Nb7P4 in C2/m was studied in r2SCAN meta-GGA, where its density of electronic states at εF equals 0.53 per eV per atom. Within r²SCAN+rVV10, AcEuS2 in P4/mmm is found to have a density of electronic states at εF of 0.31 per eV per atom. Within r2SCAN meta-GGA, Ca5SrZn6 in Cmmm is found to have a density of electronic states at εF of 0.64 per eV per atom. Mg2NiSc in Cmcm was studied in r2SCAN meta-GGA, where its density of electronic states at εF equals 0.69 per eV per atom. AgY5Zn2 in I4/mcm was studied in r2SCAN meta-GGA, where its density of electronic states at εF equals 0.95 per eV per atom. Within r2SCAN meta-GGA, CuFeGa2Pt4 in P4/mmm is found to have a density of electronic states at εF of 0.36 per eV per atom. InPt3Sc4 in P4/mmm was studied in r2SCAN meta-GGA, where its density of electronic states at εF equals 0.52 per eV per atom. Within r2SCAN meta-GGA, Mg2SnTi in P4/mmm is found to have a density of electronic states at εF of 0.27 per eV per atom. AuGaSb in P-1 was studied in r2SCAN meta-GGA, where its density of electronic states at εF equals 0.30 per eV per atom. Within r2SCAN meta-GGA, Ba2PdRhZn6 in Fm-3m is found to have a density of electronic states at εF of 0.31 per eV per atom. Within r2SCAN meta-GGA, CrFe2Pd8 in C2/m is found to have a density of electronic states at εF of 0.54 per eV per atom. Within r2SCAN meta-GGA, Fe8Ta3Ti in R3m is found to have a density of electronic states at εF of 0.88 per eV per atom. Nb2PtRh in I4/mmm was studied in r2SCAN meta-GGA, where its density of electronic states at εF equals 0.72 per eV per atom. Within r2SCAN meta-GGA, YZr2Fe9 in R-3m is found to have a density of electronic states at εF of 0.49 per eV per atom. CScSnY2 in P4/mmm was studied in r2SCAN meta-GGA, where its density of electronic states at εF equals 0.47 per eV per atom. Within r2SCAN meta-GGA, Au8Al3 in R-3c is found to have a density of electronic states at εF of 0.17 per eV per atom. AgGa2Al in R3m was studied in r2SCAN meta-GGA, where its density of electronic states at εF equals 0.35 per eV per atom. AlCoRhZr in F-43m was studied in r2SCAN meta-GGA, where its density of electronic states at εF equals 0.31 per eV per atom. TiV3W2 in P-3m1 was studied in r2SCAN meta-GGA, where its density of electronic states at εF equals 0.52 per eV per atom. Within r2SCAN meta-GGA, Ag2Ba3Ga2 in C2/m is found to have a density of electronic states at εF of 0.84 per eV per atom. Mn2ScSe6Tl3 in C2/m was studied in r2SCAN meta-GGA, where its density of electronic states at εF equals 0.38 per eV per atom. Ti2CrIn in P4/mmm was studied in r2SCAN meta-GGA, where its density of electronic states at εF equals 0.34 per eV per atom. Within r2SCAN meta-GGA, YAu2Zn in Pnma is found to have a density of electronic states at εF of 0.55 per eV per atom. NbPdTe2 in P21/c was studied in r²SCAN+rVV10, where its density of electronic states at εF equals 0.35 per eV per atom. Within r2SCAN meta-GGA, S6SnV3 in P6322 is found to have a density of electronic states at εF of 0.38 per eV per atom. Within r2SCAN meta-GGA, SrLa2Zn3 in P4/mmm is found to have a density of electronic states at εF of 0.72 per eV per atom. Gd2InPd2 in P4/mbm was studied in r2SCAN meta-GGA, where its density of electronic states at εF equals 0.51 per eV per atom. CoRh3Ti4 in P4/mmm was studied in r2SCAN meta-GGA, where its density of electronic states at εF equals 0.89 per eV per atom. Within r2SCAN meta-GGA, CuLaMg11 in C2/m is found to have a density of electronic states at εF of 0.38 per eV per atom. Si2V3 in P4/mbm was studied in r2SCAN meta-GGA, where its density of electronic states at εF equals 0.59 per eV per atom. Within r2SCAN meta-GGA, MnSbZn in P21/m is found to have a density of electronic states at εF of 0.40 per eV per atom. Within r2SCAN meta-GGA, Rh9Ta2W in P4/mmm is found to have a density of electronic states at εF of 0.48 per eV per atom.